Calculated properties

Within r2SCAN+rVV10, an O vacancy near the interface of SiO2 on Si0.75Ge0.25(110) strained to Si (0.1 Å into the Si0.75Ge0.25 from interface 1, total charge 0, reaction: Si-Si + H2 → Si-H + H-Si) (remark: one path at one site in one model; not checked against measurements) is found to have an initial-state energy relative to the isolated neutral site and gas-phase H2 of -0.06 eV, a transition-state energy relative to the isolated neutral site and gas-phase H2 of 2.15 eV and a formation energy of the final state from the neutral site and gas-phase H2 of -0.26 eV.
O vacancy close to the GaN(1-100)/SiO2 interface (0.7 Å into the amorphous SiO2 from interface 1, total charge 0, reaction: the O vacancy + H2 → 2 H on its cations) was studied in HSE06 (remark: one path at one site in one model; an end point may not be fully relaxed; the path dips below its start; not checked against measurements), where its initial-state energy relative to the isolated neutral site and gas-phase H2 equals 0.37 eV.